Calculated properties

We ran DFT (r2SCAN) on Ti4SiC2Sb (P-6m2) and found that its unscreened intraband plasma energy is 4.83 eV, its smallest eigenvalue of the unscreened plasma frequency tensor is 3.41 eV, its lowest plasmon excitation energy is 17.07 eV, its solar-weighted absorptance of an optically thick sample is 44 %, its fraction of daylight transmitted by a 10-nm-thick film is 26 % and its width of the hyperbolic region is 0.00 eV.
We ran DFT (r2SCAN) on PtLa₃Si₂ (Pnma) and found that its saturation magnetization is 0.062 T and its spin polarization of the density of states at the Fermi level is 47 %.
When SnSrTeSe (Pmm2) is calculated with r²SCAN+rVV10, the VB1–VB2 splitting is 1.54 eV.
When Pt₉PdMn₂ (P4/mmm) is calculated with DFT (r2SCAN), the mean atoms-in-molecules (AIM) basin volume for Mn is 9.5 Å^3, the mean atoms-in-molecules (AIM) basin volume for Pd is 13.6 Å^3 and the mean atoms-in-molecules (AIM) basin volume for Pt is 16.4 Å^3.
We ran r²SCAN+rVV10 on BiN₂F₃ (P2₁/m) and found that its average Bader charge of Bi is 2.24 e, its average Bader charge of N is 0.00 e and its average Bader charge of F is -0.75 e.
When D022 Ga₃Hf is calculated with DFT (r2SCAN), the real part ε1 of the complex permittivity for 633 nm light is 19 and the imaginary permittivity ε″ at 633 nm is 24.
When PdNiLa₂C (P4/mmm) is calculated with DFT (r2SCAN), the Ni quadrupolar coupling constant CQ (absolute value) is 25.0 MHz, the highest pure quadrupole resonance frequency of nickel is 12.5 MHz, the Vzz(Pd) is -0.66 ×10²¹ V/m², the EFG asymmetry parameter η at the Pd site is 0.00, the Pd quadrupolar coupling constant CQ (absolute value) is 10.6 MHz and the highest pure quadrupole resonance frequency of palladium is 3.18 MHz.
We ran DFT (r2SCAN) on Ni₉CrV₂ (P4/mmm) and found that its site-projected magnetic moment of V is 0.49 Bohr magnetons and its site-projected magnetic moment of Cr is 2.97 Bohr magnetons.
When ZnK₄P₂ (R-3m) is calculated with r²SCAN+rVV10, the bulk modulus B0 is 20 GPa.
When SeS (C2) is calculated with r²SCAN+rVV10, the VB1–VB2 splitting is 0.97 eV.
We ran r²SCAN+rVV10 on IrSn₃S₈ (R-3m) and found that its DOS at EF with SOC is 0.68 per eV per atom.
When RuVP (P2₁/m) is calculated with DFT (r2SCAN), the distance between the nearest ruthenium and phosphorus atoms is 2.27 Å and the distance between the nearest vanadium and phosphorus atoms is 2.47 Å.
We ran DFT (r2SCAN) on ZnPd₁₄As (Amm2) and found that its worst-axis ρ0λ is 15.5 ×10⁻¹⁶ Ω m².
We ran DFT (r2SCAN) on Zn₂AuCa₂As₃ (P6₃/mmc) and found that its volume-specific absorption cross-section σ_abs/V of a small sphere in H₂O (400–700 nm) is 5.8 μm²/μm³ and its volume-specific absorption cross-section σ_abs/V of a small sphere in H₂O (700–1350 nm) is 1.7 μm²/μm³.
When TiPaLiO₅ (C2/c) is calculated with r²SCAN + SOC, the valence-band spin splitting is 0.00 meV, the linear spin-splitting coefficient for holes is 0.00 eV Å, the CB spin splitting is 0.00 meV and the spin-splitting strength α in the conduction band is 0.00 eV Å.
We ran DFT (r2SCAN) on Pd7Ge2Bi (I4/mmm) and found that its worst-axis ρ0λ is 16.6 ×10⁻¹⁶ Ω m².
When Y₅Si₃N₉ (Cmce) is calculated with DFT (r2SCAN), the ΔHf is -1.63 eV/atom.
When ReZrSi (P-62m) is calculated with DFT (r2SCAN), the Re quadrupolar coupling constant CQ (absolute value) is 932 MHz and the highest pure quadrupole resonance frequency of rhenium is 279 MHz.
We ran r²SCAN shifted to the HSE06 gap on LuBaIO₆ (P312) and found that its long-wavelength refractive index is 1.78, its optical dielectric constant is 3.19, its real part of the complex refractive index at 589 nm is 1.81, its Δn(λ → ∞) is 0.051, its 589 nm birefringence is 0.056 and its Abbe number Vd is 43.
We ran DFT (r2SCAN) on Sr2PtAu3Zn4 (P-4m2) and found that its reflectivity (450 nm) is 63 %, its reflectivity (550 nm) is 70 %, its reflectivity (633 nm) is 70 % and its reflectivity (650 nm) is 70 %.
We ran DFT (r2SCAN) on AgSr₄ (Pm-3m) and found that its ε2^inter(3 eV) is 2.3 and its ε2^inter(5 eV) is 1.3.
When Sc3FeSn3 (C2/m) is calculated with DFT (r2SCAN), the magnitude of the spin contribution to the iron magnetic moment in the presence of SOC is 2.53 Bohr magnetons.
We ran DFT (r2SCAN) on BaCuCrS3 (Cmcm) and found that its G is 39.9 GPa, its Young's modulus (Y) is 100 GPa, its Poisson's ratio is 0.26, its ρ_calc is 4.82 g/cm³, its bulk modulus B is 68.3 GPa and its universal elastic anisotropy (AU) is 0.29.
We ran DFT (r2SCAN) on Al₄InPd₃La₂ (P-4m2) and found that its plasma frequency is 3.94 eV, its root-mean-square Fermi velocity is 4.64 ×10⁵ m/s, its figure of merit ρ0λ is 15.5 ×10⁻¹⁶ Ω m², its minimum plasma energy ħω_p is 2.56 eV, its largest principal value of ωp is 4.48 eV and its ρ × λ (best axis) is 12.0 ×10⁻¹⁶ Ω m².